Task: estimate the DFT-r2SCAN result for MgZnO2 (R-3m).
Answer: E − E(Cm) -3.41 meV atom⁻¹

Task: estimate the DFT-r2SCAN result for Ag3CuNi2Sn2 (Pm).
Answer: minimum first-shell coordination distance d_min of Cu 2.670 angstrom and maximum distance from Cu to its first-shell neighbors 2.915 angstrom

Task: estimate the revTPSS result for SrCaAl4Si4 (P2/m) (remark: doubtful).
Answer: average DOS within approximately ±0.2 eV of the Fermi level 0.113 states/eV per atom

Task: estimate the DFT-PBEsol result for CsKAgInCl6 (P42/mmc).
Answer: volume 27.5 Å3/atom

Q: What does BLYP+D3(BJ) give for GaAlO3 (Cm) (ε_biax = +3% in the (100) plane)?
A: The hole effective mass (harmonic mean over directions) is 3.617 m_0.

Q: What does PET-MAD-S 1.6 (machine-learned potential) give for Mo6GaAs (Pm-3) ((001) plane strained biaxially by +2%, remaining dimensions unchanged)?
A: The strain-induced change in total energy is 17.68 meV atom⁻¹ and the mean in-plane stress (negative in compression) is 9.534 GPa.

Task: estimate the PBE+D3(BJ) result for cubic perovskite CsSnF3 (remark: doubtful: it includes the strain energy of another functional's geometry).
Answer: formation energy from the elements -2.54 eV/atom

Task: estimate the optB88-vdW result for MnNi (Amm2) (uniaxial strain ε = +1% along [010]).
Answer: total magnetic moment per atom 0.00 μ_B/atom

Task: estimate the PET-OMAD-S (machine-learned potential) result for ZrNb2V3N6 (P3m1) (uniaxial strain ε = +2% along [0001]).
Answer: volume 9.7 Å3/atom

Task: estimate the WC result for La2Ru6SiGe3 (P-6m2).
Answer: average DOS within approximately ±0.4 eV of the Fermi level 0.879 states/eV per atom

Q: What does EAM (force field) give for D022 TiAl3 (under 3 GPa pressure) (remark: doubtful: it relaxed to a cell whose proportions differ from the given one's by over 8%; without LO-TO splitting)?
A: The ω_max(Γ) is 408 cm^-1.

Task: estimate the MACE-MPA-0 (machine-learned potential) result for LiAg3Al4O8 (C2).
Answer: bulk modulus K 95 GPa

Experiment gives unstrained ZnO (P63mc) a refractive index of 2.029 (at 589 nm). Experiment gives unstrained ZnO (wurtzite, P63mc) an electronic permittivity of 3.75.
Task: estimate the DFT-PBE result for ZnO (P42/mnm) (uniaxial strain ε = +2% along [001]) (remark: doubtful).
Answer: one-third of the trace of the high-frequency dielectric tensor 5.249 and static refractive index n(0) averaged over directions 2.291

Task: estimate the DFT-PBEsol result for CdHgZn2S4 (P3m1).
Answer: me* 0.10 m_0

Task: estimate the DFT-PBEsol result for Mg4CuO5 (I4/mmm).
Answer: lattice parameter along the a axis 2.973 angstrom, unit-cell edge length c 21.03 angstrom, theoretical density 4.302 g/cm^3, avg. NN distance rNN 2.091 angstrom, minimum first-shell coordination distance d_min of O 2.069 angstrom and maximum distance from O to its first-shell neighbors 2.131 angstrom

Task: estimate the GFN1-xTB (tight binding) result for PbSi3C4 (P3m1) (uniaxial strain ε = -0.75% along [11-20]).
Answer: volume 12.6 Å3/atom

Task: estimate the PET-MAD-S 1.6 (machine-learned potential) result for CdHgBe3Se5 (Imm2).
Answer: volume 21.5 Å3/atom

Task: estimate the PET-OMat-S (machine-learned potential) result for ZrTaCN (R3m) (ε_biax = +3% in the (0001) plane).
Answer: strain-induced change in total energy 29.95 meV atom⁻¹ and mean in-plane stress (negative in compression) 13.23 GPa

Task: estimate the DFT-PBEsol result for In4GaAlN6 (Cm) (uniaxial strain ε = -1.2% along [100]).
Answer: me* 0.08 m_0

Q: What does HSE06@PBE give for SnSiO4 (P2)?
A: The calculated min. direct gap is 4.116 eV.

Q: What does DFT (LDA) give for a sheet of MoW2Se6?
A: The IP is 5.52 eV.

As measured, LaAlO3 (perovskite, R-3c) has a band gap of 5.6 eV.
Q: What does GW (G0W0@PBE) give for LaAlO3 (P3m1)?
A: The calculated min. direct gap is 4.054 eV.

Q: What does SevenNet-0+D3(BJ) (machine-learned potential) give for GaAlAsSb (Pmm2) (-2% biaxial strain in the (001) plane)?
A: The strain-induced change in total energy is 4.313 meV atom⁻¹ and the mean in-plane stress (negative in compression) is -1.372 GPa.

Task: estimate the DFT-PBEsol result for ScInN2 (R-3m) (+0.8% biaxial strain in the (0001) plane).
Answer: lattice parameter along the a axis 3.274 angstrom, unit-cell edge length c 15.48 angstrom, theoretical density 6.508 g/cm^3, avg. NN distance rNN 2.270 angstrom, minimum first-shell coordination distance d_min of In 2.328 angstrom and maximum distance from In to its first-shell neighbors 2.328 angstrom